the aqueous reaction Si(OH)3(CH3) + HF → CH4 + SiF(OH)3, undissociated molecules at 1 mol/L in pure water, no explicit solvent by PBE0-D3(BJ)/SMD//B3LYP-D4 (remark: checked against only a few measurements; the continuum hydrates HF too weakly) => free energy of reaction ΔGr (T = 25 °C) -126.5 kJ/mol
process HF + Si(OH)3(OBF(OH)) → BF2(OH) + Si(OH)4 in the aqueous phase, purely implicit solvation in pure water, undissociated molecules at 1 M by DLPNO-CCSD(T)/CBS//B3LYP-D4 plus ωB97M-V/SMD solvation (remark: ωB97M-V favors borates' fluorination far too much, to judge by measurements; the continuum hydrates HF too weakly) => free energy of reaction ΔGr (T = 25 °C) -16.7 kJ/mol
aqueous-phase reaction between CH3C(O)OOH and Si(SiH3)3(SiH2OH) forming CH3COOH and Si(SiH3)3(OSiH2OH), purely implicit solvation in pure water, undissociated molecules at 1 M by DLPNO-CCSD(T)/CBS//B3LYP-D4 plus ωB97M-V/SMD solvation (remark: checked against only a few measurements) => free energy of reaction ΔGr (T = 25 °C) -506.2 kJ/mol
aqueous-phase reaction between HF and GeH2(OH)(SiH3) forming GeH2F(OH) and SiH4, purely implicit solvation in pure water, undissociated molecules at 1 M by r2SCAN-D4/SMD//B3LYP-D4 (remark: checked against only a few measurements; the continuum hydrates HF too weakly) => free energy of reaction ΔGr (T = 25 °C) -65.3 kJ/mol
the aqueous reaction H3PO4 + Al(OH)2(OAl(OH)2(H2O))(H2O) → P(O)(OH)2(OAl(OH)2(H2O)) + Al(OH)3(H2O), undissociated molecules at 1 mol/L in pure water, no explicit solvent by PBE0-D3(BJ)/SMD//B3LYP-D4 (remark: checked against only a few measurements) => free energy of reaction ΔGr (T = 25 °C) 2.3 kJ/mol
aqueous reaction NH3 + Ga(OH)2(NHGa(OH)2(H2O))(H2O) → Ga(OH)2(NH2)(H2O) + Ga(OH)2(NH2)(H2O), purely implicit solvation in pure water, undissociated molecules at 1 M by DLPNO-CCSD(T)/CBS//B3LYP-D4 plus ωB97M-V/SMD solvation (remark: checked against only a few measurements) => free energy of reaction ΔGr (T = 25 °C) -56.2 kJ/mol
the aqueous reaction CH3COOH + Si(OH)(OSiH3)3 → Si(OH)(OSiH3)2(OC(O)(CH3)) + SiH3(OH), undissociated molecules at 1 mol/L in pure water, no explicit solvent by LC-ωPBE-D3(BJ)/SMD//B3LYP-D4 (remark: checked against only a few measurements) => free energy of reaction ΔGr (T = 25 °C) 29.6 kJ/mol
the aqueous reaction CH3C(O)OOH + SiF(OH)(SiH3)2 → CH3COOH + SiF(OH)(SiH3)(OSiH3), undissociated molecules at 1 mol/L in pure water, no explicit solvent by ωB97M-V/C-PCM//B3LYP-D4 (remark: checked against only a few measurements) => free energy of reaction ΔGr (T = 25 °C) -551.3 kJ/mol